| compound | space group | theory | mean Bader charge (C) [e] | mean Bader charge (H) [e] | mean Bader charge (N) [e] |
|---|---|---|---|---|---|
| C₂₀H₂₆N₄ | P1̄ | r2SCAN+rVV10 | 0.11 | 0.04 | -0.77 |